DFT results

## Cd$_3$SeS$_2$ (space group Cmc2$_1$)
DFT (r2SCAN) results
net magnetization: 0.00 μB/atom

## K$_2$Ta$_4$O$_{11}$ (space group R$\bar{3}$c)
a search for hops corrected in HSE06 (with a learned potential, which alone relaxed some or all structures) results
remark: here with no correction for the supercell's size
copper interstitial migration energy along the most favorable pathway (HSE06): 0.812 eV

## Y$_2$Zr$_2$O$_7$ (yttrium zirconate) (space group Fd$\bar{3}$m), start: r²SCAN
GW (G0W0@r²SCAN) results
theoretical band-gap energy: 4.94 eV

## La$_7$ScNb$_{24}$O$_{72}$ (space group Cm)
DFT (r2SCAN) results
net magnetization: 0.00 μB/atom